PBE predicts that O substituting for N (next to 4 In and 2 Y) in YIn3N4 (space group Pm-3m, #221) (1 out of 16) (remark: doubtful: the average over energy may be far from the value at the Fermi level itself, and can even change the other way) has a density of states within about 0.4 eV of the Fermi energy of 0.050 states/eV per atom.
r2SCAN+D3(BJ)-ATM predicts that a neutral S-on-Hf antisite (site 1 of 4) in Hf4TiS2Se8 (space group P3m1) (45-atom cell) (remark: doubtful) has a density of states within about 0.4 eV of the Fermi energy of 0.069 states/eV per atom.
PBEsol gives In substituting for Si in TaSiC2 (space group P63mc, #186) (1 out of 8) a density of states within about 0.4 eV of the Fermi energy of 0.304 states/eV per atom.
PBEsol gives TiV7Al4C4 (space group Pm, #6) a density of states within about 0.4 eV of the Fermi energy of 0.518 states/eV per atom.